First-principles data

r²SCAN+D3(BJ) run on SnPtSe4 [P-3m1] finished: density of states within about 0.4 eV of the Fermi level = 0.093 states/eV per atom
PW91 run on La2Pd4Ga3Al3 [P6/mmm] finished: density of states within about 0.4 eV of the Fermi level = 0.435 states/eV per atom